Task: estimate the hybrid DFT (HSE06) result for oxygen vacancy hopping in strontium monoxide (SrO) (rock-salt, doubly positive) (remark: not checked against measurements).
Answer: migration barrier (one hop, over the shortest distance, 3.65 Å) 1.53 eV

Q: What does hybrid DFT (HSE06) give for chlorine diffusing interstitially in titanium(IV) oxide (TiO₂) (anatase, singly positive) (remark: this method missed its lab check)?
A: The migration barrier (within the (0 0 1) plane) is 0.96 eV.

Q: What does DFT (r2SCAN) give for indium diffusing interstitially in zirconium(IV) oxide (ZrO₂) (monoclinic, triply positive) (remark: this method missed its lab check)?
A: The migration barrier (within the (-1 0 2) plane) is 2.17 eV.

Task: estimate the RPA+ on HSE06's orbitals result for hafnium diffusing interstitially in carborundum (SiC) (4H, net charge 0) (remark: The lowest form's or the saddle's largest moves, in the smaller cell and then in HSE06, add up to over 0.8 Å, so HSE06's value is less sure; this method missed its lab check).
Answer: migration barrier (within the (0 0 1) plane) 1.76 eV

Task: estimate the DFT (r2SCAN) result for zinc diffusing interstitially in aluminum(III) oxide (Al₂O₃) (θ-phase, doubly positive) (remark: this method missed its lab check).
Answer: migration barrier (along [0 1 0]) 0.88 eV

Q: What does hybrid DFT (HSE06) give for In migration by the interstitial mechanism in ZnS (zinc-blende, charge +1) (remark: this method missed its lab check)?
A: The migration barrier (in all three dimensions) is 0.33 eV.

Q: What does hybrid DFT (HSE06) give for cadmium-vacancy-assisted migration of cadmium-site copper in cadmium(II) telluride (CdTe) (space group F-43m) (zinc-blende, triply negative) (remark: The guest and the vacancy have formal charges of one sign, so they may repel, and be kept together only by the definition)?
A: The migration barrier (in all three dimensions) is 0.98 eV and the top of the highest hop in which the guest moves is 0.98 eV.

Q: What does RPA+ on HSE06's orbitals give for O migration by the vacancy mechanism in Sc2O3 (bixbyite, charge +2) (remark: not checked against measurements)?
A: The migration barrier (one hop, over the second shortest distance, 2.74 Å) is 1.30 eV.

Task: estimate the hybrid DFT (HSE06) result for aluminum-vacancy-assisted migration of aluminum-site boron in aluminium nitride (AlN) (space group P6₃mc) (wurtzite, triply negative).
Answer: migration barrier (within the (0 0 1) plane) 1.93 eV and top of the highest hop in which the guest moves 1.56 eV

Task: estimate the DFT (r2SCAN) result for antimony diffusing interstitially in aluminium arsenide (AlAs) (space group F-43m) (zinc-blende, singly negative) (remark: In r2SCAN a form with the displaced host atom further from the guest, or the host further rearranged, lies up to 0.6 eV below the lowest compact form).
Answer: migration barrier (in all three dimensions) 0.70 eV

Task: estimate the DFT (r2SCAN) result for Fe migration by the interstitial mechanism in La2O3 (space group P-3m1) (hexagonal, charge +1, unpaired electrons: 3).
Answer: migration barrier (within the (0 0 1) plane) 0.75 eV and upper bound on the migration barrier (in all three dimensions) 1.23 eV

Q: What does hybrid DFT (HSE06) give for gallium diffusing interstitially in hafnium(IV) silicate (HfSiO₄) (space group I4₁/amd) (zircon-type, singly positive)?
A: The migration barrier (along [0 0 1]) is 0.13 eV.

Task: estimate the RPA+ on r2SCAN's orbitals result for beryllium diffusing interstitially in diindium trioxide (In₂O₃) (bixbyite, doubly positive) (remark: this method missed its lab check).
Answer: migration barrier (in all three dimensions) 1.67 eV

Q: What does hybrid DFT (HSE06) give for cobalt diffusing interstitially in hafnium(IV) oxide (HfO₂) (polar orthorhombic, net charge 0, unpaired electrons: 1) (remark: this method missed its lab check)?
A: The migration barrier (along [0 0 1]) is 1.60 eV.

Q: What does DFT (r2SCAN) give for cobalt diffusing interstitially in carbon (C) (space group Fd-3m) (diamond-cubic, net charge 0, unpaired electrons: 1)?
A: The migration barrier (in all three dimensions) is 0.40 eV.

Task: estimate the DFT (r2SCAN) result for hydrogen diffusing interstitially in boron nitride (BN) (hexagonal, singly positive) (remark: this method missed its lab check).
Answer: migration barrier (within the (0 0 1) plane) 0.80 eV

Task: estimate the r2SCAN+rVV10 on a learned potential's paths result for tellurium vacancy hopping in ordered Hg₀.₅Cd₀.₅Te (space group P-4m2) (ion charge: -2, path: the easiest).
Answer: migration barrier 0.89 eV

Task: estimate the RPA+ on HSE06's orbitals result for oxygen-vacancy-assisted migration of oxygen-site nitrogen in germanium(IV) oxide (GeO₂) (rutile, singly positive) (remark: this method missed its lab check).
Answer: migration barrier (in all three dimensions) 2.57 eV

Task: estimate the CCSD(T) embedded in RPA+ result for iron diffusing interstitially in trisilicon tetranitride (Si₃N₄) (β-phase, singly positive, unpaired electrons: 3) (remark: The program warned of embedding_open_shell_cut; this method missed its lab check).
Answer: migration barrier (along [0 0 1]) 0.58 eV

Task: estimate the r2SCAN+U on a learned potential's paths result for O migration by the interstitial mechanism in GdTiO3 (space group Pnma) (charge: -2, path: the easiest).
Answer: migration barrier 0.46 eV

Task: estimate the HSE06 on a learned potential's paths result for calcium vacancy hopping in calcium borohydride borate (Ca₃(BH₄)₃(BO₃)) (space group Cmc2₁) (ion charge: 2, path: the easiest).
Answer: migration barrier 1.36 eV

Task: estimate the RPA+ on HSE06's orbitals result for hydrogen diffusing interstitially in elemental silicon (Si) (diamond-cubic, singly negative).
Answer: migration barrier (in all three dimensions) 0.47 eV

Task: estimate the RPA+ on HSE06's orbitals result for H migration by the interstitial mechanism in CaF2 (fluorite-type, charge +1) (remark: this method missed its lab check).
Answer: migration barrier (in all three dimensions) 0.45 eV

Q: What does HSE06 on a learned potential's paths give for zinc diffusing interstitially in defect chalcopyrite zinc indium telluride (ion charge: 2, path: the easiest)?
A: The migration barrier is 1.81 eV.

Task: estimate the r2SCAN on a learned potential's paths result for calcium diffusing interstitially in gamma-dicalcium germanate (ion charge: 2, path: the easiest).
Answer: migration barrier 0.47 eV

Task: estimate the DFT (r2SCAN) result for zirconium diffusing interstitially in zinc telluride (ZnTe) (zinc-blende, singly positive, unpaired electrons: 3) (remark: The search reached its limit of time before it had tried every likely hop, so a lower path is likelier than usual; If the spin changes on the way, to 1 unpaired electrons, the barrier in r2SCAN could be as low as 1.38 eV; this method missed its lab check).
Answer: migration barrier (in all three dimensions) 2.01 eV

Task: estimate the hybrid DFT (HSE06) result for boron diffusing interstitially in ordered In₀.₅Ga₀.₅As (ordered zinc-blende, singly positive).
Answer: migration barrier (within the (0 0 1) plane) 1.10 eV

Q: What does HSE06 on a learned potential's paths give for lead diffusing interstitially in Pb₂Ti₃O₈ (space group C2/m) (ion charge: 2, path: the easiest)?
A: The migration barrier is 0.35 eV.

Task: estimate the r2SCAN on a learned potential's paths result for calcium vacancy hopping in CaGa₄O₇ (space group C2/c) (ion charge: 2, path: the easiest).
Answer: migration barrier 3.33 eV

Task: estimate the RPA+ on HSE06's orbitals result for sulfur vacancy hopping in calcium monosulfide (CaS) (rock-salt, doubly positive) (remark: not checked against measurements).
Answer: migration barrier (one hop, over the shortest distance, 4.03 Å) 2.02 eV

Q: What does DFT (r2SCAN) give for copper diffusing interstitially in gallium sesquioxide (Ga₂O₃) (space group C2/m) (β-phase, singly positive)?
A: The migration barrier (along [0 1 0]) is 0.21 eV, the upper bound on the migration barrier (within the (2 0 -1) plane) is 1.62 eV and the upper bound on the migration barrier (in all three dimensions) is 1.88 eV.

Q: What does DFT (r2SCAN) give for Ni migration by the interstitial mechanism in Si2N2O (space group Cmc21) (orthorhombic, charge +1, unpaired electrons: 1)?
A: The migration barrier (along [0 0 1]) is 0.18 eV and the upper bound on the migration barrier (within the (1 0 0) plane) is 2.64 eV.